Y2Pt6B (Fm-3m), on the lattice of Y2Ni6B by HSEsol → theoretical band gap 0.0 eV
Al4NPAs2 (Amm2), on the lattice of Ga4NPAs2 by HISS → theoretical band gap 0.4 eV
CsMgAuSe2 (Cmme) by PBEsol → volume 29 Å³ per atom
HfRh2Cu (Fm-3m) by SevenNet-l3i5 (machine-learned potential) (remark: without LO-TO splitting) → top optical phonon 183 cm⁻¹
InGa4PAs4 (Cm) by vdW-DF-C09 (remark: doubtful: it includes the strain energy of another functional's geometry) → energy of formation -0.3 eV per atom
GaB3N2P2 (Imm2) by PBEsol+D3(BJ) → mean electron mass 0.56 electron masses
HfGaAl2 (I4/mmm) by PBEsol → density of states within about 0.2 eV of the Fermi level 0.289 states/eV per atom, mean Fermi velocity 7.195 10⁵ m/s, shear modulus (Hill average) 84.81 GPa, Young's modulus (Hill average) 203.8 GPa, elastic constant C11 197.1 GPa, elastic constant C12 107.7 GPa
zinc-blende BeS (F-43m) by r2SCAN+D3(BJ) → energy of formation -1.3 eV per atom [lab value: formation enthalpy -56 kcal/mol (zincblende, 298.15 K, solution calorimetry)]